DFT results

compound  system  method  remark  initial-state chemical shift of the Ga 1s binding energy from its mean in the defect-free film [eV]  initial-state Ga 1s core-level binding energy shift relative to the same atom in the defect-free structure [eV]
amorphous InGaZnO$_4$ generated with a cooling rate of 270 K/ps  Ga atom (bonded to 4 O; 3.66 Å from the defect) at interstitial H (charge +1; as a hydroxyl; nearest metals Zn at 2.6 Å, In at 2.6 Å, In at 2.7 Å, Ga at 3.4 Å and Ga at 3.4 Å)  r²SCAN  not checked against measurements; a learned potential made the glass; without the cell's charged background, about 0.2 eV higher per unit of positive charge; with the core hole its sign may differ  0.31  0.01
amorphous mixed oxide of indium, gallium and zinc in the atomic proportions 1:2:1  Ga atom (bonded to 5 O; 3.65 Å from the defect) at an O vacancy holding one H (charge -1; as H on metal; the missing O was bonded to 1 In, 2 Ga and 1 Zn; nearest metals Ga at 1.6 Å, In at 1.8 Å, Ga at 2.1 Å, Zn at 2.6 Å and Zn at 3.6 Å)  r²SCAN  not checked against measurements; a learned potential made the glass; metals trap two of the electrons, and in HSE06 such forms are almost never as stable as charge +1; without the cell's charged background, about 0.2 eV higher per unit of positive charge; with the core hole its sign may differ  -0.39  -0.18
amorphous Ga2O3  Ga atom (bonded to 5 O; 3.88 Å from the defect) at an O vacancy (charge +2; the missing O was bonded to 3 Ga; nearest metals Ga at 2.2 Å, Ga at 2.4 Å, Ga at 2.7 Å, Ga at 3.4 Å and Ga at 3.5 Å)  r²SCAN  not checked against measurements; a learned potential made the glass; without the cell's charged background, about 0.2 eV higher per unit of positive charge; with the core hole its sign may differ  0.25  0.00